- 4H-SiC (P6_3mc, #186), pair made of vanadium incorporated on the silicon sublattice and a vacant carbon site, C(h) and Si(h) sites, M = 2 μB (q = +1) and 1 μB (q = 0): HSE (remark: the spin is unsure) offset ΔQ of the potential energy curve minima for charge states +1 and 0 1.52 amu^½ Å, peak atomic displacement for the +1/0 charge-state pair 0.12 angstrom
- interstitial O near the interface of SiO2 on the polar faces of Al0.25Ga0.75N, 5.1 Å into the Al0.25Ga0.75N from interface 2, the N face, (000-1), of Al0.25Ga0.75N against SiO2, bonded to 2 Al + 2 Ga at charge +2, bonded to 3 Al at charge -2: HSE (remark: one site in one model; not converged with the cell's size; this method missed its lab check; includes rebonding) total mass-weighted displacement, 0/-2 10.9 amu^½ Å
- BN (F-43m, #216), vacant nitrogen site, μ_tot(q = +3) = 0 μB, μ_tot(q = +2) = 1 μB: HISS offset ΔQ of the potential energy curve minima for charge states +3 and +2 0.89 amu^½ Å, peak atomic displacement for the +3/+2 charge-state pair 0.13 angstrom
- α-Al2O3 (R-3c, #167), nickel incorporated on the aluminum sublattice, μ_tot(q = +1) = 0 μB, μ_tot(q = 0) = 1 μB: DD-r2SCAN offset ΔQ of the potential energy curve minima for charge states +1 and 0 1.29 amu^½ Å, peak atomic displacement for the +1/0 charge-state pair 0.16 angstrom
- zinc-blende ZnSe, silver incorporated on the zinc sublattice, μ_tot(q = 0) = 1 μB, μ_tot(q = -1) = 0 μB: HSE offset ΔQ of the potential energy curve minima for charge states 0 and -1 2.24 amu^½ Å, peak atomic displacement for the 0/-1 charge-state pair 0.08 angstrom
- 2H-WS2, hydrogen interstitial, net magnetization 0 μB (q = +1), 1 μB (q = 0), metastable geometry for q = +1: HSE offset ΔQ of the potential energy curve minima for charge states +1 and 0 2.36 amu^½ Å, peak atomic displacement for the +1/0 charge-state pair 1.15 angstrom
- tetragonal GeO2, mercury incorporated on the germanium sublattice, μ_tot(q = +2) = 0 μB, μ_tot(q = +1) = 1 μB: HISS offset ΔQ of the potential energy curve minima for charge states +2 and +1 1.19 amu^½ Å, peak atomic displacement for the +2/+1 charge-state pair 0.13 angstrom
- diamond cubic Si (Fd-3m, #227), pair made of a substitutional boron atom and a substitutional nitrogen atom, μ_tot(q = 0) = 0 μB, μ_tot(q = -1) = 1 μB: HSE offset ΔQ of the potential energy curve minima for charge states 0 and -1 0.74 amu^½ Å, peak atomic displacement for the 0/-1 charge-state pair 0.07 angstrom
- beta-Ga2O3 (C2/m, #12), cadmium incorporated on the gallium sublattice, Ga site with 6 O ligands, mean bond length 2.00 Å, net spin moment 2 μB when the charge is +1 and 1 μB when it is 0: HISS offset ΔQ of the potential energy curve minima for charge states +1 and 0 2.95 amu^½ Å, peak atomic displacement for the +1/0 charge-state pair 0.22 angstrom
- monoclinic HfO2 (P2_1/c, #14), pair made of calcium incorporated on the hafnium sublattice and a vacant oxygen site, on O bonded to 3 Hf at 2.08 Å on average, magnetization 0 μB per cell at charge +2 and 1 μB per cell at charge +1, not the lowest-energy form at charge +1: HISS (remark: one charge is never the lowest (negative U)) offset ΔQ of the potential energy curve minima for charge states +2 and +1 3.51 amu^½ Å, peak atomic displacement for the +2/+1 charge-state pair 0.17 angstrom
- rhombohedral LaAlO3, titanium incorporated on the aluminum sublattice, μ_tot(q = +1) = 0 μB, μ_tot(q = 0) = 1 μB: DD-r2SCAN offset ΔQ of the potential energy curve minima for charge states +1 and 0 1.82 amu^½ Å, peak atomic displacement for the +1/0 charge-state pair 0.10 angstrom
- rutile (TiO2), magnesium incorporated on the titanium sublattice, net magnetization 0 μB (q = 0), 1 μB (q = -1), metastable geometry for q = -1: HSE (remark: the same atoms are lower as another defect; one charge is never the lowest (negative U); depends on the cell's size) offset ΔQ of the potential energy curve minima for charge states 0 and -1 1.68 amu^½ Å, peak atomic displacement for the 0/-1 charge-state pair 0.12 angstrom
- alpha-quartz SiO2 (P3_221, #154), pair made of a vacant silicon site and a hydrogen interstitial, μ_tot(q = +1) = 2 μB, μ_tot(q = 0) = 1 μB: DD-r2SCAN offset ΔQ of the potential energy curve minima for charge states +1 and 0 8.32 amu^½ Å, peak atomic displacement for the +1/0 charge-state pair 1.17 angstrom
- interstitial H near the interface of pseudomorphic Al0.25Ga0.75As on GaAs(001), 0.1 Å into the GaAs from interface 1, bonded to 1 As + 1 Ga at charge +1, bonded to 1 Ga at charge -1: HSE (remark: one site in one model; this method missed its lab check; includes rebonding) total mass-weighted displacement, +1/-1 10.4 amu^½ Å
- zinc-blende GaAs, pair made of sulfur incorporated on the arsenic sublattice and a vacant gallium site, μ_tot(q = 0) = 2 μB, μ_tot(q = -1) = 1 μB: DD-r2SCAN (remark: the spin is unsure) offset ΔQ of the potential energy curve minima for charge states 0 and -1 2.99 amu^½ Å, peak atomic displacement for the 0/-1 charge-state pair 0.16 angstrom
- cubic diamond (C), pair made of a substitutional silicon atom and a lattice vacancy, μ_tot(q = 0) = 2 μB, μ_tot(q = -1) = 1 μB: HSE offset ΔQ of the potential energy curve minima for charge states 0 and -1 0.52 amu^½ Å, peak atomic displacement for the 0/-1 charge-state pair 0.08 angstrom
- zinc-blende SiGe (F-43m, #216), pair made of a vacant silicon site and a hydrogen interstitial, atomically ordered alloy, net magnetization 2 μB/cell (q = -1), 1 μB/cell (q = -2): r²SCAN (remark: the spin is unsure) offset ΔQ of the potential energy curve minima for charge states -1 and -2 2.27 amu^½ Å, peak atomic displacement for the -1/-2 charge-state pair 0.12 angstrom
- an As vacancy near the interface of pseudomorphic In0.5Al0.5As on In0.5Ga0.5As(001), 0.7 Å into the In0.5Ga0.5As from interface 1, at a site bonded to 1 Al + 1 Ga + 2 In: HSE (remark: one site in one model; one charge is only metastable; this method missed its lab check; includes rebonding) total mass-weighted displacement, +1/-1 12.0 amu^½ Å
- monoclinic ZrO2 (P2_1/c, #14), gallium incorporated on the zirconium sublattice, μ_tot(q = 0) = 1 μB, μ_tot(q = -1) = 0 μB: HSE (remark: the same atoms are lower as another defect) offset ΔQ of the potential energy curve minima for charge states 0 and -1 3.19 amu^½ Å, peak atomic displacement for the 0/-1 charge-state pair 0.27 angstrom
- bixbyite In2O3 (Ia-3, #206), pair made of tin incorporated on the indium sublattice and a vacant indium site, In sites with 6 O ligands, mean bond length 2.18 Å, and 6 O ligands, mean bond length 2.19 Å, net spin moment 1 μB when the charge is +1 and 0 μB when it is 0: DD-r2SCAN (remark: one charge is never the lowest (negative U)) offset ΔQ of the potential energy curve minima for charge states +1 and 0 3.42 amu^½ Å, peak atomic displacement for the +1/0 charge-state pair 0.13 angstrom
- CuAu-I ordered InGaAs2 (P-4m2), Ru on Ga's site, net spin 0 μB at charge +1 and 1 μB at charge 0: DD-r2SCAN offset ΔQ of the potential energy curve minima for charge states +1 and 0 3.08 amu^½ Å, peak atomic displacement for the +1/0 charge-state pair 0.13 angstrom
- HfSiO4 (I41/amd), Ni on Hf's site, net spin 3 μB at charge -1 and 2 μB at charge -2: DD-r2SCAN offset ΔQ of the potential energy curve minima for charge states -1 and -2 1.52 amu^½ Å, peak atomic displacement for the -1/-2 charge-state pair 0.10 angstrom
- interstitial H near the interface of nitrided SiO2 on Si(110), amorphous SiO2 layer, 5.1 Å away from interface 2, bonded to 1 oxygen when the charge is +1 and to 1 silicon when it is -1: HSE (remark: one site in one model; one charge is only metastable; its depth differs with its charge; this method missed its lab check; includes rebonding) total mass-weighted displacement, +1/0 4.9 amu^½ Å
- Cu2O (Pn-3m), interstitial H, net spin 0 μB at charge +1 and 1 μB at charge 0, in a metastable form at charge 0: HISS offset ΔQ of the potential energy curve minima for charge states +1 and 0 12.25 amu^½ Å, peak atomic displacement for the +1/0 charge-state pair 0.97 angstrom